DFT results

r2SCAN meta-GGA predicts that Zr2Mn3Si (space group P63/mmc) has a Zr 4d partial density of states at the Fermi level per eV per Zr atom of 0.57, a Mn 3d partial density of states at the Fermi level per eV per Mn atom of 0.56 and a Si 3p partial density of states at the Fermi level per eV per Si atom of 0.20.
r2SCAN meta-GGA gives Ag3PuBr2F6 (space group C2/m) a formation energy per atom of -2.0 eV/atom.
r2SCAN+rVV10 gives C13H14Cl2F6N3P (space group P-1) a formation energy per atom of -0.6 eV/atom.
r2SCAN meta-GGA predicts that Y3ScIn2 (space group Cmmm) has a density of states at the Fermi energy of 0.74 per eV per atom.
r2SCAN meta-GGA predicts that Sr2Ir4Sn3Ge (space group P-4m2) has an ε2 at 3 eV excluding the intraband (Drude) term of 8.3 and an ε2 at 5 eV excluding the intraband (Drude) term of 5.8.
r2SCAN meta-GGA gives Pt2ZrGa (space group Fm-3m) a mean Bader charge on platinum atoms of -1.20 e, a mean Bader charge on zirconium atoms of 1.87 e and a mean Bader charge on gallium atoms of 0.54 e.
r2SCAN meta-GGA predicts that Sr2Pd3AgAl4 (space group P-4m2) has an unscreened Drude plasma frequency ħω_p of 4.83 eV, a minimum unscreened plasma energy over polarizations of 3.93 eV, a first (lowest) plasmon energy of 11.30 eV, a plasmonic figure of merit −ε′/ε″ at 633 nm of 1.0, a total solar absorptance of an opaque surface of 26 % and a visible light transmittance of a 10 nm film of 38 %.
r2SCAN meta-GGA predicts that Ta2Co3 (space group Fdd2) has a net spin moment of 0.0 Bohr magnetons per atom.
r2SCAN meta-GGA gives Ti2Ta (space group P-1) an electron occupation of the 3d subshell per titanium atom of 2.9, an EF-referenced center of mass of the occupied Ti 3d partial DOS of -1.25 eV, an electron occupation of the 5d subshell per tantalum atom of 4.1 and an EF-referenced center of mass of the occupied Ta 5d partial DOS of -1.78 eV.
r2SCAN meta-GGA gives CuNiSnS4 (space group Imma) a magnetization of 0.091 T and a spin polarisation P(EF) of 100 %.
r2SCAN meta-GGA gives Ca3Pd7Ge4 (space group C2/m) an unscreened Drude plasma frequency ħω_p of 3.14 eV, a minimum unscreened plasma energy over polarizations of 2.78 eV, a first (lowest) plasmon energy of 13.18 eV, a plasmonic figure of merit −ε′/ε″ at 633 nm of 0.30, a total solar absorptance of an opaque surface of 40 % and a visible light transmittance of a 10 nm film of 30 %.
r2SCAN meta-GGA predicts that NaLuO2 (space group R-3m) has a calculated smallest valence-to-conduction band separation at the same k-point of 4.42 eV.
r2SCAN meta-GGA gives Ca2Au3ZnGe4 (space group P-4m2) a R(450 nm) of 48 %, a R(550 nm) of 45 %, a R(633 nm) of 47 % and a R(650 nm) of 47 %.
r2SCAN meta-GGA gives BaPt2GeBi (space group P21/m) a Ba 5d partial density of states at the Fermi level per eV per Ba atom of 0.20, a Pt 5d partial density of states at the Fermi level per eV per Pt atom of 0.25, a Ge 4s partial density of states at the Fermi level per eV per Ge atom of 0.053, a Ge 4p partial density of states at the Fermi level per eV per Ge atom of 0.29, a Bi 6s partial density of states at the Fermi level per eV per Bi atom of 0.057 and a Bi 6p partial density of states at the Fermi level per eV per Bi atom of 0.41.
r2SCAN meta-GGA predicts that Mg5Bi (space group Pmmn) has a formation energy per atom of 0.0 eV/atom.
r2SCAN+rVV10 predicts that Tl2CaCl3F (space group Immm) has a shortest Ca–F bond length of 2.15 Å, a shortest Ca–Cl bond length of 2.65 Å and a shortest Tl–Cl bond length of 3.07 Å.
r2SCAN+rVV10 predicts that Rb8AuI4Br3 (space group R-3m) has an electron occupation of the 4p subshell per bromine atom of 5.8 and a mean energy of the filled bromine 4p states measured from the valence band edge of -1.33 eV.
r2SCAN meta-GGA gives Mn4FeCo3 (space group Immm) a ρλ figure of merit along the worst transport axis of 231 ×10⁻¹⁶ Ω m².
r2SCAN meta-GGA predicts that In5Te (space group Cmmm) has a ρλ figure of merit along the worst transport axis of 19.8 ×10⁻¹⁶ Ω m².
r2SCAN meta-GGA predicts that PdRhIrO6 (space group P-31c) has a Fermi-level DOS including spin-orbit effects of 0.37 per eV per atom.
r2SCAN meta-GGA predicts that La2Pt3Ga5 (space group Ibam) has a CIE 1976 lightness of 73, a CIELAB a* of 1, a b* value of 1 and a C* (CIELAB color) of 1.
r2SCAN meta-GGA predicts that Ba2Ca6Rh (space group Fm-3m) has an ε2 at 0.5 eV excluding the intraband (Drude) term of 65, an ε2 at 0.75 eV excluding the intraband (Drude) term of 32, an ε2 at 1 eV excluding the intraband (Drude) term of 17, an ε2 at 1.25 eV excluding the intraband (Drude) term of 13, an ε2 at 1.5 eV excluding the intraband (Drude) term of 9.7 and an ε2 at 2 eV excluding the intraband (Drude) term of 9.9.
r2SCAN+rVV10 shifted to the HSE06 gap gives Bi6SnSe10 (space group R-3m) a long-wavelength refractive index of 4.24, a high-frequency relative permittivity of 18.0, a real part of the complex refractive index at 589 nm of 5.59, a static electronic birefringence of 0.184, a double refraction for 589 nm light of 0.883 and a photon energy at which the direct absorption coefficient reaches 1 μm⁻¹ of 1.16 eV.
r2SCAN meta-GGA predicts that Mn5Pt6Al (space group Cmmm) has an electron occupation of the 3d subshell per manganese atom of 5.5, an EF-referenced center of mass of the occupied Mn 3d partial DOS of -3.11 eV, an electron occupation of the 5d subshell per platinum atom of 9.1, an EF-referenced center of mass of the occupied Pt 5d partial DOS of -3.77 eV, an electron occupation of the 3p subshell per aluminum atom of 2.4 and an EF-referenced center of mass of the occupied Al 3p partial DOS of -4.60 eV.